H-terminated Ge(001)-(2×1) except at the reaction site, reaction Cl* + H* → HCl(g) (recombinative desorption) at the two atoms of one dimer (Ge-Cl and Sn-H), cell cross-section 2.56 nm² parallel to the surface
functional: r2SCAN+rVV10
TS distance between the Cl and H atoms that become bonded: 1.52 Å
TS bond length of the Sn–H bond that is cleaved: 2.11 Å
TS bond length of the Ge–Cl bond that is cleaved: 2.52 Å
minimum possible magnitude of the imaginary frequency at the saddle point: 509 1/cm

a 6-atom Ru cluster on W(110), lowest flat-lying form
functional: r2SCAN+rVV10
minimum intra-cluster Ru-Ru bond length: 2.81 Å
closest contact with a surface W atom: 2.38 Å
total Bader charge of the cluster: -3.45 e
net spin magnetization of the cluster by Hirshfeld partitioning: 0.0 μB
E_adh (vs. isolated cluster at its as-adsorbed geometry, positive if bound): 32.69 eV

a-Al2O3 slab with 7.2 surface OH per nm², tris(dimethylamino)(methyl)silane adsorbed, cell footprint 1.11 nm²
functional: transition-state theory on optB88-vdW//r2SCAN+rVV10
remark: not checked against measurements; one patch of a glass that a learned potential made; the slab has a lower form
Arrhenius E_des for intact molecular desorption at 250 °C: 1.13 eV
log10(k_des/s⁻¹) for molecular desorption at 150 °C: 8.0
log10(k_des/s⁻¹) for molecular desorption at 250 °C: 10.6
log10(k_des/s⁻¹) for molecular desorption at 350 °C: 12.3

gas-phase dissociative electron attachment e⁻ + MgCl(NMe2) → MgCl + NMe2⁻
functional: ωB97M-V//ωB97X-D3(BJ)
remark: not checked against measurements
thermochemical threshold at 0 K: 2.41 eV

a-In–Ga–Zn–O with cation ratio In:Ga:Zn = 5:1:3, O atom (bonded to 2 In and 1 Ga; 3.47 Å from the defect) at an O vacancy (charge 0; the missing O was bonded to 2 In, 1 Ga and 1 Zn; nearest metals In at 1.6 Å, In at 2.0 Å, Zn at 2.5 Å, Ga at 2.8 Å and Zn at 3.6 Å)
functional: LAK on r2SCAN geometries
remark: such values missed their lab check; a learned potential made the glass
¹⁷O QCC (C_Q): 4.86 MHz

aqueous cleavage of the Si-O bond of Si(CH=CH2)(OH)2-OSiH3 (a cluster model of a low-k film or a silane's monolayer) by acid hydrolysis with H3O⁺, with 3 extra explicit water molecules and 1 M etchant, via a direct route with no adduct, other than the lowest route identified
functional: ωB97M-V/SMD//B3LYP-D4
remark: this method missed its lab check; probably too high, as the hydronium must stay beside the bond
Gibbs free energy barrier at 25 °C (largest rise from the reactants or any preceding minimum): 100.3 kJ/mol

gas-phase dissociation TiEt⁺ (rearranged) → Ti⁺ + C2H5
functional: ωB97M-V//ωB97X-D3(BJ)
remark: not checked against measurements; unsure, as CCSD(T) disagrees
energy of dissociation at 0 K: 2.55 eV

gas-phase reaction Zn(C2H5)Br → ZnBr + C2H5
functional: ωB97M(2)//PBE0-D3(BJ)
remark: not checked against measurements
ΔH_rxn at 298 K: 290.2 kJ/mol

substitutional Ta at a site 3.7 Å below the Rh(100) surface
functional: rev-vdW-DF2
remark: this method missed its lab check on pure metals
substitution energy of Ta for Rh relative to bulk Ta and bulk Rh: -1.87 eV

SiO2(101) (α-cristobalite, 4.9 single silanols/nm²), band of the O-H stretch of hydrogen-bonded OH bonded to Si (the higher in wavenumber of 2 such; one mode per cell) at the reacting site after the step O-SiH2I* + H2O → O-SiH2(OH)* + HI (earlier: SiH2I2 binds at O-H and loses I as HI), cell covering 1.6 square nanometres
functional: r2SCAN+rVV10
remark: the product may have lower forms
mean internuclear distance r of the bonds taking part in the stretch: 0.973 Å
longitudinal Cartesian force constant between the bonded atoms: 44.3 eV/Å²
d_HB(H···O): 1.97 Å

InGaZnO4 quenched into the amorphous state at 3 K ps⁻¹, In atom (with a share of the trapped electrons; neighbours O at 2.10, 2.10, 2.14, 2.29 and 2.32 Å; nearest metal Ga at 2.99 Å; 2.0 Å from the defect) at an O vacancy (charge 0; the missing O was bonded to 3 In and 1 Zn; nearest metals In at 1.4 Å, In at 2.0 Å, In at 2.7 Å, Zn at 2.7 Å and Ga at 3.1 Å)
functional: LAK ΔSCF on r2SCAN geometries
remark: not checked against measurements; a learned potential made the glass; it may ionize in a larger cell
In 3d chemical shift in binding energy, referenced to the average of all In sites in the defect-free film: -0.79 eV

polar orthorhombic HfO2 (space group Pca2_1) with 3.12% of the cations replaced by Al and 3.12% by Nb, unstressed, one Hf30AlNbO64 SQS, uniform polarization inversion, polar → tetragonal → reversed polar
functional: r2SCAN+rVV10
remark: not checked against measurements; the tetragonal structure is distorted
polarization reversal barrier: 64.6 meV per formula unit
reaction energy of polarization switching, E_final − E_initial, without dopant rearrangement: -0.7 meV per formula unit
P_sp (half the switching charge along c): 52.0 μC cm⁻²

OZn, Al_Zn–N_O pair, charge 0, Cs symmetry, local vibrational mode: the 8th highest of 9, in a phonon gap
functional: r2SCAN meta-GGA
mode kinetic energy fraction on the defect Al: 0.33
KE(O)/KE(mode) for O at 1.81 Å from defect Al (maximum over 3 such atoms): 0.15
kinetic energy distribution (KED) fraction for the 2nd most contributing of 3 O atoms located 1.81 Å from the defect Al: 0.15
fraction of the mode's kinetic energy on a nearby Zn atom (larger contribution of 2 such atoms): 0.07
fraction of the mode's kinetic energy on a nearby Zn atom (smaller contribution of 2 such atoms): 0.07
proportion of the vibrational mode's kinetic energy carried by an O neighbour 1.81 Å away from the Al of the defect (3rd greatest share of 3 such neighbours): 0.05

clean 2×1-reconstructed Si(001) surface, band of the symmetric Si-Cl stretch of Cl bonded to Si (one mode per cell) at the reacting site after the step SiH2Cl2(g) → SiHCl2* + H* (at the two atoms of one dimer (bare Si and bare Ge)), cell covering 2.4 square nanometres
functional: rev-vdW-DF2
remark: the product may have lower forms
harmonic frequency: 497 1/cm

bixbyite In2O3 (space group No. 206), S_O, charge +1, spin 1/2, about C1 symmetry, nucleus: S with 4 In at 2.36 to 2.81 Å and 1 O at 2.38 Å, part of the defect and with the most spin
functional: DD-PBE0 on HSE06 geometries
remark: this charge is never the stable one; the isotropic part lacks core polarization
³³S hfcc a_iso: 66.6 MHz
b(³³S) [A∥ = a + 2b]: 43.9 MHz

gaseous Mo(PhEt)(CO)3, name: tricarbonyl(ethylbenzene)molybdenum
functional: ωB97M-V//ωB97X-D3(BJ)
Mo(4d) character of the hole left by vertical ionisation: 59 %
C(2p) character of the hole left by vertical ionisation: 25 %
O(2p) character of the hole left by vertical ionisation: 13 %
root-mean-square (RMS) radius of the orbital from which the electron is removed in vertical ionization: 1.9 Å